Calculated properties

According to HSE06@PBE, the (10-10) facet of 2H-aluminum phosphide (16.7 Å thick layer) has a computed E_gap of 2.56 eV. As measured, bulk AlP (phase not stated) has a band gap of 2.5 eV (rounded value).
According to DFT (PBE), the (001) facet of anatase-type zirconia (space group I41/amd) (13.5 Å thick layer) has a computed E_gap of 3.11 eV. Experiment gives ZrO2 (phase not stated) a band gap of 5.8 eV (gate oxide).